Q: What does r2SCAN give for Sr3Ga3Ge2NbO14 (space group P321)?
A: The closest Ge–O contact distance is 1.71 angstrom, the closest Ga–O contact distance is 1.83 angstrom, the closest Nb–O contact distance is 1.99 angstrom and the closest Sr–O contact distance is 2.51 angstrom.

Task: estimate the r2SCAN+rVV10 result for ordered Hf0.5Ti0.5S3 (space group Pm) (at 300 K).
Answer: median free path ℓ of the phonons that carry heat 52 nm, v_median of heat-carrying phonons 2.6 km/s and thermal-conductivity-weighted median phonon lifetime 17 ps

Q: What does r2SCAN give for Ca2ZrTiO6 (space group P21/c) (at 600 K)?
A: The cubic anharmonic force as a percentage of the harmonic force at classical thermal displacements is 21, the four-phonon share of heat-carrying phonon scattering in per cent is 18 and the 100 × κC/(κP + κC) is 42.

Q: What does r2SCAN with spin–orbit coupling give for p-type carriers in antiperovskite rubidium auride oxide (space group Pm-3m) (remark: The undoped crystal's own electrons and holes change the coefficient by 10 μV/K or more up to 10¹⁹ per cm³ at 300 K, up to 10²⁰ at 600 K and up to 10²¹ at 900 K, and the second set's often at heavier doping and lower temperature too. Those values, of which some even have their sign reversed, hang on the gap, and on giving electrons and holes the same relaxation time. r2SCAN usually makes a gap too narrow. HSE06 gives these bands a gap of 0.94 eV)?
A: The Seebeck coefficient S at T = 300 K and doping concentration 1e+18 cm⁻³ is -88 μV/K, the Seebeck coefficient S at T = 300 K and doping concentration 1e+19 cm⁻³ is 436 μV/K, the Seebeck coefficient S at T = 300 K and doping concentration 1e+20 cm⁻³ is 345 μV/K and the Seebeck coefficient S at T = 300 K and doping concentration 1e+21 cm⁻³ is 167 μV/K.

Q: What does r2SCAN give for icosahedral boron arsenide (B6As)?
A: The mean static relative permittivity εs is 7.8, the mean polar phonon frequency is 47 meV and the average phonon energy is 81 meV.

Task: estimate the r2SCAN result for HfBa2O4 (space group I4/mmm).
Answer: ω_max 793 cm^-1, highest longitudinal-optic mode frequency at the Brillouin zone centre 640 cm^-1, phonon band center 252 cm^-1, Debye temperature from the mean phonon frequency 484 K, widest gap in the phonon density of states 0 cm^-1 and E_ZPE 46.9 meV atom⁻¹

Q: What does r2SCAN+U with spin–orbit coupling give for W3Ca2O8 (space group Cm)?
A: The intrinsic electrical conductivity divided by the relaxation time at 900 K is 0.00031 ×10¹⁸ per Ω m s.

Task: estimate the r2SCAN result for La2O5Se (space group Pc) (remark: signs depend on the cell's orientation).
Answer: electronic contribution to the electro-optic coefficient r31 0.04 pm/V, electronic contribution to the electro-optic coefficient r11 -0.22 pm/V, electronic contribution to the electro-optic coefficient r33 0.21 pm/V, electronic contribution to the electro-optic coefficient r13 0.12 pm/V, electronic contribution to the electro-optic coefficient r51 0.11 pm/V and electronic contribution to the electro-optic coefficient r53 0.04 pm/V

Q: What does r2SCAN give for Cr4GaAuS8 (space group F-43m) (at 600 K)?
A: The wavenumber below which modes carry 50% of the heat in a polycrystal with 100 nm grains is 114 cm^-1 and the wavenumber below which modes carry 90% of the heat in a polycrystal with 100 nm grains is 207 cm^-1.

Task: estimate the r2SCAN result for lithium beryllium silicate (space group C2221).
Answer: effective LO phonon energy ħω_LO 100 meV

Q: What does r2SCAN give for GaIrRuHf (space group F-43m)?
A: The average vibrational frequency of the hafnium atoms is 150 cm^-1, the average vibrational frequency of the ruthenium atoms is 185 cm^-1, the average vibrational frequency of the iridium atoms is 135 cm^-1 and the average vibrational frequency of the gallium atoms is 171 cm^-1.

Task: estimate the r2SCAN result for Sc2ZnGeO6 (space group R3) (at 300 K).
Answer: cubic anharmonic force as a percentage of the harmonic force at classical thermal displacements 15, four-phonon share of heat-carrying phonon scattering in per cent 12 and 100 × κC/(κP + κC) 7